Hf₂Cu₃Au [P4mm, No. 99]
functional: r²SCAN
remark: metallic, and in good metals electrons carry most of the heat
bulk over shear modulus: 3.63
longitudinal sound speed: 4.01 km/s
transverse sound speed: 1.80 km/s
mean sound speed: 2.03 km/s
Debye temperature: 241 K
minimum lattice thermal conductivity: 0.67 W/(m K)

Sr₄MgSb₃O₁₂ [Im-3m, No. 229]
functional: r²SCAN
remark: metallic, and in good metals electrons carry most of the heat
bulk over shear modulus: 1.60
longitudinal sound speed: 6.72 km/s
transverse sound speed: 3.93 km/s
mean sound speed: 4.36 km/s
Debye temperature: 548 K
minimum lattice thermal conductivity: 1.4 W/(m K)

AgCoCr4Se8 [F-43m]
functional: r²SCAN
remark: metallic, and in good metals electrons carry most of the heat
bulk over shear modulus: 3.25
longitudinal sound speed: 4.28 km/s
transverse sound speed: 2.00 km/s
mean sound speed: 2.25 km/s
Debye temperature: 243 K
minimum lattice thermal conductivity: 0.60 W/(m K)

SrAlGeF [P4/nmm]
functional: r²SCAN
remark: metallic, and in good metals electrons carry most of the heat
bulk over shear modulus: 1.69
longitudinal sound speed: 4.92 km/s
transverse sound speed: 2.83 km/s
mean sound speed: 3.15 km/s
Debye temperature: 346 K
minimum lattice thermal conductivity: 0.81 W/(m K)